First-principles data

We ran DD-RSH-CAM on Sb on P's site in zinc-blende InP (space group F-43m) and found that its only stable charge is 0.00 e. When Pd at an interstitial site (Pd_i) in ZB indium arsenide is calculated with r²SCAN+rVV10 with HSE06 band edges (remark: a lower state may be missing; a further charge may be stable; this method missed its lab check), the only stable charge is 0.00 e. We ran r²SCAN with HSE06 band edges on Li at an interstitial site (Li_i) in ferroelectric orthorhombic hafnia (remark: the carriers may be the host's own; a lower state may be missing; a further charge may be stable) and found that its only stable charge is 1 e. When Pt at an interstitial site (Pt_i) in α-germanium telluride (space group R3m, No. 160) is calculated with DFT-HSE06 (remark: a lower state may be missing; a further charge may be stable; this method missed its lab check), the only stable charge is 0.00 e. We ran DD-RSH-CAM on Se-site O (OSe) in 2H-molybdenum diselenide (space group P63/mmc, No. 194) and found that its only stable charge is 0.00 e. We ran r²SCAN+rVV10 with HSE06 band edges on C on Sn's site in α-SnO (space group P4/nmm) (remark: this method missed its lab check) and found that its only stable charge is 0.00 e. When Ga-site Sc (ScGa) in wurtzite gallium nitride (space group P63mc, No. 186) is calculated with r²SCAN with HSE06 band edges, the only stable charge is 0.00 e. We ran r²SCAN with HSE06 band edges on Ti-site Hf (HfTi) in rutile titanium dioxide (space group P42/mnm, No. 136) and found that its only stable charge is 0.00 e.